Simulation summary

When the reaction N-H* + SiMe3(NC4H8) → N-SiMe3* + pyrrolidine (first ligand exchange) on β-Si3N4 (0001) surface with NH2 and NH densities of 6.0 and 6.0 nm⁻², respectively (1.50 nm² slab cell) is calculated with r²SCAN+rVV10, the Si-N bond length of the newly formed bond in the product is 1.72 angstrom.